* MnFeNi₂Ge₂ (P3̄m1), 1 + 1 superlattice: PBE density of states within about 0.4 eV of the Fermi level 0.775 states/eV per atom, spin polarisation near the Fermi level -33.28 %, largest spin moment on one atom 2.981 μB
* Na4SiGeO6 (Cm), 1 + 1 superlattice: LDA mean distance from Si to its 4 nearest neighbours 1.645 Å, mean distance from Ge to its 4 nearest neighbours 1.759 Å
* Ta₂Nb₂C₂TeS (Pmm2), 1 + 1 superlattice: r2SCAN formation energy -0.40 eV/atom
* InScGaAlO₆ (R3), 1 + 1 superlattice: LDA volume 10.3 Å³/atom
* Bi2S3, sheet, two layers, turned 180°, S over S: LDA electron affinity 5.62 eV
* TiWC (P3m1): LDA volume 12.1 Å³/atom
* Ta₃AsP₂ (Imm2): PBE density of states within about 0.4 eV of the Fermi level 0.190 states/eV per atom
* Cd4TeSSe2 (P3m1), 1 + 1 superlattice: Stillinger-Weber (force field) volume 28.4 Å³/atom